Simulation summary

We ran LDA on GaAl7P2As6 (Pm) (under biaxial strain of -2% in the (100) plane) and found that its conduction-band effective mass is 0.32 mₑ.